Calculated properties

trigonal CuSbSe2 (copper antimony diselenide) (space group P3m1) was studied in DFT (r2SCAN), where its volume equals 23.5 Å³ per atom. Within G₀W₀@r²SCAN, α-lithium aluminium hydride (space group P21/c) is found to have a calculated least direct gap by G0W0 with spin-orbit coupling of 7.66 eV and a calculated excess of the least direct gap over the band gap by G0W0 with spin-orbit coupling of 0.22 eV. Within r²SCAN+rVV10, monoclinic NaGaTeS (space group Cc) is found to have a static dielectric constant of 10.1. Within DFT (r2SCAN), orthorhombic intermetallic Na2SrPb (space group Pnma) is found to have a net magnetic moment of 0.00 μB per atom.